First-principles data

HSE06 predicts that tetragonal TiRh (P4/mmm, #123) (+3% uniaxial deformation along [001], cell otherwise fixed) has a calculated band-gap energy of 0.0 eV. Experiment gives unstrained TiRh (phase not stated) a band gap of 0 eV (a metal, no gap).
r2SCANh gives orthorhombic ytterbium(II) iodide (Pnnm, #58) (+1.8% shear, axes [001] and [100]) an E_onset (α = 10 μm⁻¹) of 5.619 eV, a reflectance at 589 nm of 10.60 %, a RI at 589 nm of 1.966, an extinction coefficient k at 589 nm of 0.000, a RI at 193 nm of 2.696 and an extinction coefficient k at 193 nm of 1.070.
PBEsol gives La2YIn3S6 (C2/m) (+1.5% biaxial strain in the (010) plane) a directionally averaged hole effective mass (harmonic mean) of 0.337 m_0, an E_strain of 3.012 meV per atom and an average in-plane stress (tensile positive) of 1.245 GPa.
r2SCAN predicts that SrCd2Sn2 (P21/m) (on the lattice of SrZn2Sn2) has a Debye temperature (elastic) of 223.8 K.
HSE06 predicts that normal spinel magnesium aluminate has a length of lattice vector a of 8.079 Å, a mass density of 3.584 g cm⁻³, an average nearest-neighbor distance ⟨d_NN⟩ of 1.919 Å, a minimum first-shell distance around Al of 1.916 Å and a maximum first-shell bond length around aluminum of 1.916 Å. Experiment gives it a = 8.08 Å (spinel, 299 K, X-ray diffraction) and a density of 3.6 g/cm³.
PBEsol gives orthorhombic Cu3Mo13 (Amm2, #38) (+1.5% shear, axes [100] and [001]) a density of states within about 0.4 eV of the Fermi energy of 0.815 states/eV per atom, an E_strain of 1.106 meV per atom and a tangential stress of 1.599 GPa.
r2SCAN gives monoclinic ordered TaSnS3Te0.5Se0.5 (Cm, #8) a mass density of 5.351 g cm⁻³, an average nearest-neighbor distance ⟨d_NN⟩ of 2.499 Å, a length of lattice vector a of 12.76 Å, a cell parameter along the b axis of 7.331 Å, a unit-cell parameter c of 9.091 Å and an interaxial angle β in the conventional cell of 133.3 deg.
SG4 gives monoclinic Sc2GeO5 (C2/c, #15) (-2% strain applied along the [010] axis) (remark: doubtful) a directionally averaged hole effective mass (harmonic mean) of 2.872 m_0.
r2SCAN+SOC predicts that cubic Fe3As (Pm-3n, #223) has a density of states within about 0.2 eV of the Fermi energy of 0.578 states/eV per atom, a largest single-site spin moment (m_max) of 2.711 Bohr magnetons, a largest absolute orbital contribution to an atom's magnetic moment of 0.053 Bohr magnetons and a relative energy E_rel (reference: Pm-3m structure) of 27.98 meV per atom.
SevenNet-l3i5 (machine-learned potential) gives ScNi2Cd (Fm-3m) an E_f of -0.3 eV/atom.
WC gives C15 PuNi2 (Fd-3m) (remark: doubtful: the average over energy may be far from the value at the Fermi level itself, and can even change the other way) a density of states within about 0.2 eV of the Fermi energy of 2.279 states/eV per atom.
r2SCAN+rVV10+SOC gives tetragonal TiAu4 (I4/m, #87) ((001) biaxial strain, ε = -1%) a cell volume per atom of 17 Å³/atom.
PBEsol gives Ge2BiSbS6 (Cm) an avg. 1NN shell distance (S site) of 2.772 Å.
HSE06 gives orthorhombic Cr2O (Pbcn, #60) (cell parameters taken from Cr2N) a calculated band-gap energy of 0.0 eV.
PBEsol gives orthorhombic ordered Hf0.75Zr0.25O2 (Cmmm, #65) (remark: doubtful) a conduction-band effective mass of 0.89 m_0.
MS2 gives monoclinic Ca2HgO2I2 (C2/m, #12) (cell parameters taken from Ca2HgO2Br2) a directionally averaged hole effective mass (harmonic mean) of 0.528 m_0.
MGGAC gives hexagonal Ti3Ru3Si2Ge (P-6, #174) a density of states within about 0.2 eV of the Fermi energy of 0.580 states/eV per atom.
r2SCAN+D3(BJ) predicts that triclinic C20H20F6O4PS12 (P-1, #2) (P = 1.5 GPa) has a wavenumber of the lowest-lying optical phonon at the Brillouin zone centre (negative if imaginary) of 39.77 cm^-1.
PBEsol gives tetragonal lead iron tantalate (P4/mmm, #123) ((110) biaxial strain, ε = -3.6%) (remark: not the ground state) a calculated band-gap energy of 0.0 eV.
SevenNet-l3i5 (machine-learned potential) predicts that tetragonal PbBi2Ta2O9 (I4/mmm, #139) has a wavenumber of the lowest-lying optical phonon at the Brillouin zone centre (negative if imaginary) of -77.88 cm^-1.
PBEsol gives tetragonal BaCaMnO4 (I4mm, #107) (+1.5% uniaxial deformation along [001], cell otherwise fixed) a net magnetic moment μ of 0.0 Bohr magnetons per atom.
r2SCAN predicts that tetragonal RuAl2 (I4/mmm, #139) (-2% strain applied along the [110] axis) has an E_strain of 5.801 meV per atom and an axial stress under uniaxial loading (tensile positive) of -6.724 GPa.
PBEsol predicts that tetragonal Ba2AgLiTe2F2 (P-4m2, #115) (+2.25% shear, axes [001] and [100]) has an optical transition energy (median) of 4.783 eV, an E_strain of 1.110 meV per atom and a tangential stress of 0.662 GPa.
PBEsol predicts that tetragonal PuOs2Ge2 (I4/mmm, #139) has a net magnetic moment μ of 1.0 Bohr magnetons per atom.